Simulation summary

1. Ba3ZnRu2O9 (space group P-3m1, No. 164): r2SCAN root-mean-square displacement of Ba along one axis at 298 K 0.073 Å, root-mean-square displacement of Zn along one axis at 298 K 0.078 Å, root-mean-square displacement of Ru along one axis at 298 K 0.053 Å, root-mean-square displacement of O along one axis at 298 K 0.082 Å